PBE gives the (001) surface of CoWP [Pnma] (6.7 Å film) a density of states N(E) averaged over approximately EF ± 0.2 eV of 0.700 states/eV per atom.

vdW-DF-C09 predicts that a (001)-oriented fcc iridium surface [No. 225] (slab thickness = 15.3 Å) has a density of states N(E) averaged over approximately EF ± 0.2 eV of 1.045 states/eV per atom.

PBE gives a N-for-O substitution in silver plumbite [No. 15] (25% N doping) (remark: doubtful: the moment doesn't fit the electron count, so bands are partly filled on this k-mesh) a calculated widest gap in the density of states around EF of 0.985 eV and a calculated gap between the highest occupied and lowest unoccupied levels of 0.000 eV.

HSE06@PBE gives a (11-20)-oriented CuPt-ordered GaAlAs2 surface [No. 160] (slab thickness = 4.0 Å) an E_vac − E_CBM of 3.4 eV.

PET-MAD-S 1.6 (machine-learned potential) predicts that the (11-20) surface of hcp Rh [P63/mmc] (6.8 Å film) has a surface energy per unit area of 2.5 J m⁻².

WC predicts that a (110)-oriented AlCu surface [No. 123] (slab thickness = 7.9 Å) has a density of states N(E) averaged over approximately EF ± 0.2 eV of 0.468 states/eV per atom.

PBE predicts that a neutral Ga-on-Ru antisite defect in Ru3Ga [No. 194] (supercell of 24 atoms) has a density of states N(E) averaged over approximately EF ± 0.4 eV of 1.260 states/eV per atom.

PBE gives a (100)-oriented Co2GeSi surface [No. 4] (slab thickness = 13.6 Å) a WF of 4.5 eV.

optB86b-vdW gives a (11-20)-oriented CoAg surface [No. 187] (slab thickness = 9.3 Å) a density of states N(E) averaged over approximately EF ± 0.2 eV of 1.217 states/eV per atom, a spin polarisation of the electronic states near the Fermi level of -64.39 % and a largest atomic spin magnetic moment of 1.735 Bohr magnetons.

PBE gives a free-standing 2D crystal of MgFeClI2Br (remark: doubtful) a calculated band-gap energy of 0.0 eV.

PBE0@PBE gives a (110)-oriented Ge2N2O surface [No. 36] (slab thickness = 19.7 Å) a calculated min. direct gap of 4.502 eV.

PBE gives a (001)-oriented rock-salt lanthanum monotelluride surface [No. 225] (slab thickness = 9.7 Å) a calculated band-gap energy of 0.0 eV. Experiment gives bulk LaTe (NaCl type, Fm-3m) a band gap of 0 eV (a metal, no gap).

PBEsol predicts that ZrNi4Zn [No. 216] has a density of states N(E) averaged over approximately EF ± 0.4 eV of 0.685 states/eV per atom.

r2SCAN predicts that the (10-10) surface of dhcp K [P63/mmc] (8.2 Å film) has a WF of 2.4 eV. In experiments on K (Im-3m), the work function is 2.2 eV (approximate value, photoelectric).

r2SCAN predicts that a sheet of SnSSe [P21/m] (2 layers) has an E_vac − E_CBM of 5.2 eV.

PBEsol gives TiVGe2 [No. 44] a lowest ω_opt(Γ) (< 0 if imaginary) of 120.2 1/cm.

PBE0 predicts that the (100) surface of MgCoO2 [Pmn21] (4.9 Å film) (remark: not the ground state) has a net magnetic moment μ of 0.8 μ_B/atom.

PBE+D3(BJ) predicts that Cs2AgAuO2 [No. 69] has an electron band mass of 0.44 mₑ.

SCAN predicts that the (110) surface of rock-salt YN [Fm-3m] (5.2 Å film) (remark: doubtful: it includes the strain energy of another functional's geometry) has a surface energy per unit area of 2.8 J m⁻².

PBEsol predicts that the (010) surface of wolframite InTaO4 [P2/c] (5.8 Å film) has a mean NN distance of 1.939 Å, a film thickness (nucleus to nucleus) of 4.467 Å and a shortest interatomic distance of 1.877 Å.

PBEsol predicts that the (10-10) surface of hcp Ru [P63/mmc] (7.0 Å film) has a surface energy per unit area of 3.4 J m⁻².

LDA gives a free-standing 2D crystal of alpha-titanium nitride iodide [No. 59] (1-layer-thick film) a formation energy from the elements of -1.6 eV/atom.

PBEsol gives a (001)-oriented CoNi2Si6 surface [No. 71] (slab thickness = 17.0 Å) a surface energy per unit area of 1.6 J m⁻².

RPBE predicts that the neutral Si self-interstitial in Ge4Si [No. 74] (30-atom host supercell, Si-rich regime) (remark: doubtful: it includes the strain energy of another functional's geometry) has a ΔEf of 3.9 eV.